Crystal & Symmetry & System & experiment & Functional & Result \\
\hline
Ta$_3$GeC & Cmcm & - & - & HSE06 & E$_f$ -0.64 eV per atom \\
Pd$_2$AgSn & Fm-3m & - & - & r2SCAN+rVV10 & density of states within about 0.2 eV of the Fermi energy 0.356 states/eV per atom; average band velocity magnitude at E$_F$ 10.11 10⁵ m/s \\
GaAl$_3$P$_3$Sb & Cm & ε_[010] = -1%, uniaxial & - & HSE06 & computed direct gap E$_g$,dir 0.960 eV; E$_{strain}$ 0.869 meV atom⁻¹; uniaxial stress (+ tensile, − compressive) -1.245 GPa \\
Ga5AsSb4 & Imm2 & - & GaAs0.2Sb0.8 (alloy, F-43m): band gap 0.68 eV (polycrystal, 300 K, optical) & HSE06 & computed band gap 0.65 eV \\
Na$_3$In$_3$SeS$_5$ & P31m & - & - & SOGGA11 & E$_f$ -0.80 eV per atom \\
Ca$_3$Sc$_2$O$_6$ & I4/mmm & - & - & PBEsol & E$_f$ -3.16 eV per atom \\
LiAg3TiS4 & P-43m & - & - & SevenNet-0+D3(BJ) (machine-learned potential) & elastic stiffness c11 42.10 GPa; elastic stiffness c12 27.91 GPa; elastic stiffness c44 -7.86 GPa; Γ-point frequency of the computational cell's topmost phonon branch 354.6 cm^-1 \\
HfMn$_4$Zn & F-43m & - & - & vdW-DF2 & E$_f$ -0.08 eV per atom \\